Calculations on the Ti_W defect in freestanding single-layer 2H-WS2 at +2% biaxial strain with r²SCAN+rVV10 (remark: such values missed their lab check) yield a (1+/0) defect level above the top of the valence band of -0.39 eV, a donor ionization energy (1+/0) of 1.86 eV, a defect level ε(+1/0) with respect to the vacuum level of -6.21 eV, an acceptor ionization energy (0/1-) of 0.64 eV, a (0/1-) defect level below the bottom of the conduction band of 0.83 eV and a defect level ε(0/-1) with respect to the vacuum level of -5.18 eV. With PBEsol ΔSCF on r²SCAN+rVV10 geometries, we obtain for an F atom (in C2F2; bonded to C; F-C 1.34 Å) of reacted hexafluorobutadiene (split into C2F3 (on N and Si), C2F2 (on N and Si) and F (on Si)) on bare (0001) face of beta-Si3N4 (coverage 0.67 × 10¹⁴ cm⁻²) (remark: not checked against measurements; the surface is metastable, as it has a lower form; other products may be lower) a F 1s CLS relative to the F atom bonded to C in gas-phase C4F6, d(F–C) 1.31 Å of -2.31 eV. With r²SCAN+rVV10, we obtain for the band of the Si-Si stretch of SiH2 bonded to Cl and Si (mixed with the motion of the slab's own bonds; one mode per cell) at the reacting site after the step SiH2Cl2(g) → SiH2Cl* + Cl* (at an adatom and the nearest rest atom (bare Si and bare Si)) on adsorbate-free Si(111)-2×2 surface with adatoms (supercell cross-section 1.5 nm²) (remark: not checked against measurements; the product may have lower forms) an infrared intensity I⊥ (per cell, field perpendicular to the surface plane) of 0.3 km/mol. With DFT-r2SCAN, we obtain for a Ga atom (bonded to 4 O at 1.80 to 1.89 Å) in In-Ga-O in the amorphous phase (In:Ga at. ratio 1:2) (quenched sample no. 5, free of defects) (remark: such values missed their lab check; a learned potential made the glass) a ⁷¹Ga C_Q of -17.5 MHz and an electric-field-gradient (EFG) asymmetry η of 0.68. Calculations on the reaction Zn(OH)* + Cl* + H2O(g) → Zn(OH)2* + HCl(g) at a top Zn atom (originally bonded to 4 Cl) on δ-ZnCl2 (100) slab (1.82 nm^2 surface supercell) with RPBE//r²SCAN+rVV10 (remark: not checked against measurements; a state may be metastable) yield a reaction energy of the ligand uptake step of 0.38 eV. Calculations on an O vacancy with added N near the interface of amorphous Al2O3 on amorphous InGaZnO4 (0.6 Å into the amorphous Al2O3 from interface 1) with DFT-r2SCAN (remark: one site in one model; shallow levels aren't counted; the passivant doesn't stay bonded at the defect; includes a wider rearrangement of the stack; a more oxidized form may be more stable; its depth differs with its charge) yield an equilibrium trap charge state with EF at Ev of a-InGaZnO4 of 5 e. Calculations on the aqueous cleavage of the Ge-Ge bond of GeH3-GeH3 (a cluster model of germanium) by OH⁻ with N(CH3)4⁺ (3 additional explicit water molecules, 1 M preassociated etchant, direct pathway without adduct formation) with B3LYP-D4/C-PCM (remark: this method missed its lab check; a structure keeps a stray imaginary mode; ωB97M-V's barriers for Ge and SiGe are far above those from measured etch rates) yield a rise in G at 25 °C evaluated between the same two points as the ωB97M-V barrier of 101.6 kJ/mol. With PBE0-D3(BJ)/SMD//B3LYP-D4, we obtain for aqueous Si–O hydrolysis (cluster: Si(OH)3-OSi(OH)F2, model for: SiO2, reagent: H2O, assisting species: H3PO4) (3 additional explicit H₂O, etchant at 1 mol L⁻¹, associative reaction path) (remark: this method missed its lab check) a G(TS2) − G(separated reactants) for H transfer at 25 °C of 59.1 kJ/mol. With DFT-r2SCAN, we obtain for orthorhombic antipolar HfO2 (space group No. 61, Pbca) containing terbium on 6.25% of its cation sites and charge-balancing oxygen vacancies on 1.56% of its O sites (σ = 0, single SQS configuration, Hf30Tb2O63) (remark: not checked against measurements) a shortest edge length of the pseudo-cubic unit cell of 5.042 Å, an intermediate pseudocubic lattice parameter of 5.088 Å and a pseudocubic long-axis length of 5.248 Å. Calculations on a surface W atom (bonded to 10 W, and to O of the adsorbate; 0.1 Å above the adsorbate-free surface's top heavy atom; one of 3 alike) beside intact adsorbed Si(OEt)4 on bare W(110) (coverage 0.88 per nm²) with RPBE ΔSCF on r²SCAN+rVV10 geometries (remark: its lab check passed, but had no case like this; partly dissociated, with a bond stretched by over 18%; at best metastable, as a reacted form is lower) yield a BE(W 4f7/2) relative to the Fermi edge with single-line experimental calibration of 31.35 eV and a ΔBE(W 4f7/2) vs. the substrate peak of -0.04 eV. With HSE06-D3(BJ)//r²SCAN+rVV10, we obtain for the etch step (*O)SiF3 + ClF3(g) → *OClF2 + SiF4(g) (ClF3 breaking the last Si-O back bond; once the site has reacted with 1 HF) on α-quartz SiO2(0001) with a geminal silanol density of 9.7 nm⁻² (supercell cross-section 1.44 nm²) (remark: r2SCAN+rVV10 missed its lab check on barriers; a lower path may exist) an intrinsic activation barrier (referenced to the adsorbed reactants) of 1.44 eV, a transition-state energy relative to the separated reactants of 1.12 eV and a ΔE‡_rev (adsorbed products → TS) of 1.09 eV. With RPBE on r²SCAN geometries, we obtain for Na migration by the vacancy mechanism in Pd2Si (P-62m) (on Pd's site, paired with a vacancy of Pd) (remark: the same calculation in r2SCAN missed its lab check) an Ea for diffusion at constant cv of 0.97 eV.